First-principles data

gaseous Fe(O2CH), name: (formato)iron
functional: ωB97M-V//ωB97X-D3(BJ)
weight of Fe-centered 4s orbitals in the relaxed anion's excess-electron orbital: 63 %
weight of Fe-centered 3d orbitals in the relaxed anion's excess-electron orbital: 25 %
share of the attached electron's orbital in the relaxed anion not accounted for by the isolated atoms' occupied shells: 7 %
rms radius of the added electron's orbital at the anion equilibrium geometry: 1.9 angstrom

gaseous FeF, name: iron monofluoride
functional: ωB97M-V//ωB97X-D3(BJ)
weight of Fe-centered 4s orbitals in the relaxed anion's excess-electron orbital: 79 %
weight of Fe-centered 3d orbitals in the relaxed anion's excess-electron orbital: 12 %
share of the attached electron's orbital in the relaxed anion not accounted for by the isolated atoms' occupied shells: 8 %
rms radius of the added electron's orbital at the anion equilibrium geometry: 2.1 angstrom

gaseous FeMe, name: methyliron
functional: ωB97M-V//ωB97X-D3(BJ)
weight of Fe-centered 4s orbitals in the relaxed anion's excess-electron orbital: 53 %
weight of C-centered 2p orbitals in the relaxed anion's excess-electron orbital: 15 %
weight of C-centered 2s orbitals in the relaxed anion's excess-electron orbital: 5 %
share of the attached electron's orbital in the relaxed anion not accounted for by the isolated atoms' occupied shells: 24 %
rms radius of the added electron's orbital at the anion equilibrium geometry: 2.5 angstrom

gaseous Fe(NO), name: nitrosyliron
functional: ωB97M-V//ωB97X-D3(BJ)
remark: spin-contaminated
weight of Fe-centered 4s orbitals in the relaxed anion's excess-electron orbital: 71 %
weight of Fe-centered 3d orbitals in the relaxed anion's excess-electron orbital: 23 %
share of the attached electron's orbital in the relaxed anion not accounted for by the isolated atoms' occupied shells: 5 %
rms radius of the added electron's orbital at the anion equilibrium geometry: 1.9 angstrom